Computed values

With r2SCAN, we obtain for CuAuAl (Ama2) a field gradient Vzz (Au) of -19.5 ×10²¹ V/m² and a field gradient's asymmetry (Au) of 0.02.
With r2SCAN, we obtain for ZrIrGe (Pnma) a field gradient Vzz (Ir) of -8.26 ×10²¹ V/m² and a field gradient's asymmetry (Ir) of 0.69.
With r2SCAN, we obtain for Pt2Ag8Au (C2/m) a field gradient Vzz (Pt) of 4.63 ×10²¹ V/m², a field gradient's asymmetry (Pt) of 0.01, a field gradient Vzz (Au) of 1.75 ×10²¹ V/m², a field gradient's asymmetry (Au) of 0.47, a quadrupole coupling size (Au) of 23.1 MHz and a highest NQR line (Au) of 12.0 MHz.
With r2SCAN, we obtain for VWRhIr (I-4m2) a field gradient Vzz (W) of 1.00 ×10²¹ V/m².
Calculations on Sr2CaLaPt (P4/mmm) with r2SCAN yield a field gradient Vzz (Pt) of 35.8 ×10²¹ V/m² and a field gradient's asymmetry (Pt) of 0.00.
Calculations on CaYIrAg (P4mm) with r2SCAN yield a field gradient Vzz (Ir) of 4.17 ×10²¹ V/m², a field gradient's asymmetry (Ir) of 0.00, a quadrupole coupling size (Ir) of 82.2 MHz and a highest NQR line (Ir) of 41.1 MHz.
With r2SCAN, we obtain for BaAgAu2 (R-3m) a field gradient Vzz (Au) of 21.0 ×10²¹ V/m², a field gradient's asymmetry (Au) of 0.00, a quadrupole coupling size (Au) of 278 MHz and a highest NQR line (Au) of 139 MHz.
With r2SCAN, we obtain for CsEu2F7 (C2/m) a field gradient Vzz (Cs) of -8.10 ×10²¹ V/m², a field gradient's asymmetry (Cs) of 0.59, a quadrupole coupling size (Cs) of 0.672 MHz and a highest NQR line (Cs) of 0.139 MHz.
Calculations on La2MnPt9 (P4/mmm) with r2SCAN yield a field gradient Vzz (Mn) of -0.34 ×10²¹ V/m² and a field gradient's asymmetry (Mn) of 0.27.
With r2SCAN, we obtain for Sc3Ir2In3 (P-62m) a field gradient Vzz (Ir) of 17.1 ×10²¹ V/m² and a field gradient's asymmetry (Ir) of 0.00.
With r2SCAN, we obtain for ordered Hg0.5Zn0.5O (I-42d) a field gradient Vzz (Hg) of 12.7 ×10²¹ V/m², a field gradient's asymmetry (Hg) of 0.00, a quadrupole coupling size (Hg) of 119 MHz and a highest NQR line (Hg) of 59.3 MHz.
With r2SCAN, we obtain for LaY2Mg3Ir2Pt (Amm2) a field gradient Vzz (La) of -0.93 ×10²¹ V/m², a field gradient's asymmetry (La) of 0.82, a quadrupole coupling size (La) of 4.63 MHz and a highest NQR line (La) of 0.921 MHz.
Calculations on Pd8AuZn2 (C2/m) with r2SCAN yield a field gradient Vzz (Au) of 2.61 ×10²¹ V/m², a field gradient's asymmetry (Au) of 0.52, a quadrupole coupling size (Au) of 34.5 MHz and a highest NQR line (Au) of 18.0 MHz.
Calculations on Ca2Os2I (P63/mmc) with r2SCAN+rVV10 yield a field gradient Vzz (Os) of 8.67 ×10²¹ V/m² and a field gradient's asymmetry (Os) of 0.00.
With r2SCAN, we obtain for RhPtZn4Si2 (P-6m2) a field gradient Vzz (Pt) of 14.0 ×10²¹ V/m² and a field gradient's asymmetry (Pt) of 0.00.
Calculations on CaCoAuP (P4/nmm) with r2SCAN yield a field gradient Vzz (Au) of 42.3 ×10²¹ V/m², a field gradient's asymmetry (Au) of 0.00, a quadrupole coupling size (Au) of 560 MHz and a highest NQR line (Au) of 280 MHz.